First-principles data

r²SCAN+rVV10 predicts that the zirconium tin fluoride ZrSnF6 (P2/c, monoclinic) has a bulk modulus of 50 GPa.
r²SCAN+U+rVV10 predicts that Cs2Mg(SO4)2·6H2O (P21/c) has a bulk modulus of 29 GPa.
r2SCAN meta-GGA gives Ti2Be3Ga intermetallic (R-3m, rhombohedral) a bulk modulus of 132 GPa.
r2SCAN meta-GGA predicts that the scandium nickel silicide Sc2NiSi (P2_1/m, monoclinic) has a bulk modulus of 100 GPa.
r2SCAN meta-GGA gives Fe2N (P-1) a bulk modulus of 170 GPa. As measured, Fe2N (ζ, Pbcn) has a bulk modulus of 162 GPa.
r²SCAN+rVV10 predicts that the magnesium beryllium selenide MgBe2Se3 (Cc, monoclinic) has a bulk modulus of 69 GPa.
r2SCAN meta-GGA predicts that the nickel antimonide Ni2Sb3 (R-3c, rhombohedral) has a bulk modulus of 100 GPa.
r2SCAN meta-GGA gives Ti3MoAl2 intermetallic (P-3m1, trigonal) a bulk modulus of 146 GPa.
r²SCAN+rVV10 predicts that K2GeAs2 (Ibam) has a bulk modulus of 24 GPa.
r2SCAN meta-GGA predicts that the cobalt germanide Co5Ge (Cmmm, orthorhombic) has a bulk modulus of 182 GPa.
r2SCAN meta-GGA predicts that the silver copper selenide AgCu3Se3 (R-3, rhombohedral) has a bulk modulus of 56 GPa.
r²SCAN+rVV10 predicts that ordered Hg0.5Cd0.5Te0.25S0.75 (C2, monoclinic) has a bulk modulus of 56 GPa.
r2SCAN meta-GGA predicts that Mn2Ga3 intermetallic (P4/m, tetragonal) has a bulk modulus of 91 GPa.
r²SCAN+rVV10 gives Zn3Te2Se (Cc) a bulk modulus of 57 GPa.
r2SCAN meta-GGA predicts that ordered Mg0.8Hg0.2O (C2/m, monoclinic) has a bulk modulus of 153 GPa.
r²SCAN+rVV10 predicts that In3AgSb2Te2 (P-4m2, tetragonal) has a bulk modulus of 45 GPa.
r2SCAN meta-GGA predicts that zinc cyanamide (ZnCN2) (I-42d, tetragonal) has a bulk modulus of 79 GPa.
r2SCAN meta-GGA gives Ba5SiO4Cl6 (C2/c) a bulk modulus of 37 GPa.
r2SCAN meta-GGA gives MnPd7 (Fm-3m) a bulk modulus of 175 GPa.
r²SCAN+rVV10 predicts that chalcopyrite-type CuPN2 has a bulk modulus of 227 GPa.
r2SCAN meta-GGA gives the yttrium titanium boride YTiB4 (Pbam, orthorhombic) a bulk modulus of 194 GPa.
r2SCAN meta-GGA gives yttrium oxycyanamide (Y2O2(CN2)) (P6_3/mmc, hexagonal) a bulk modulus of 130 GPa.
r2SCAN meta-GGA predicts that Sr3GaB3O9 (R-3, rhombohedral) has a bulk modulus of 102 GPa.
r²SCAN+rVV10 predicts that aluminum monoselenide (AlSe) (R3m, rhombohedral) has a bulk modulus of 31 GPa.
r²SCAN+rVV10 predicts that the barium bismuth oxide BaBi2O6 (P-31m, trigonal) has a bulk modulus of 80 GPa.
r2SCAN meta-GGA gives the rhodium boride Rh3B (Pnma, orthorhombic) a bulk modulus of 272 GPa.
r²SCAN+rVV10 predicts that Ba2SiSe4 (P2_1/m, monoclinic) has a bulk modulus of 32 GPa.
r2SCAN meta-GGA gives 3R delafossite CuYO2 a bulk modulus of 126 GPa.
r²SCAN+rVV10 gives the cesium magnesium telluride Cs2Mg3Te4 (Ibam, orthorhombic) a bulk modulus of 20 GPa.
r²SCAN+rVV10 gives Zr4NbTe4 (I4/m) a bulk modulus of 74 GPa.
r2SCAN meta-GGA predicts that Cs2AgAlF6 (Fm-3m) has a bulk modulus of 53 GPa.
r²SCAN+U predicts that the gallium vanadium oxide Ga2VO4 (Imma, orthorhombic) has a bulk modulus of 200 GPa.